First-principles data

Al1 Cu2 Ti1(10-10) surface (P6₃/mmc), film thickness 10.6 Å by LDA -> work function 4.1 eV
ordered In₀.₅Ga₀.₅Sb (R3m), point defect Pb_In (site 2 of 2), sublattice concentration 1/8 by PBEsol -> substitution energy 0.9 eV